Simulation summary

Calculations on rutile GeO2 (P42/mnm) with Ce/(Ce+Ge) = 2.08% (7.5×10²⁰ cm⁻³) (periodic array of neutral dopants, at the undoped r2SCAN lattice, a competing form, site symmetry mm2) with DFT (r2SCAN) (remark: not checked against measurements) yield an energy relative to the preferred form with site symmetry mmm of 0.000 eV, an avg. NN bond length at the Ce atom of 2.145 Å, a minimum nearest-neighbor bond length d_min of Ce of 2.116 Å, a d_max(Ce–NN) of 2.190 Å and a Ce off-center displacement of 0.17 Å.